At the PET-MAD-S 1.6 (machine-learned potential) level, rock-salt CHf (+2% uniaxial deformation along [001]) shows an atomic volume of 13 Å³/atom. According to r2SCAN, Ag2InSn (Cmmm) has an a-axis length of 6.177 Å, a cell length b of 8.668 Å, a c-axis length of 3.155 Å, a ρ of 8.833 g/cc, an average nearest-neighbor distance of 3.089 Å and a shortest Sn–neighbor distance in the first coordination shell of 3.089 Å.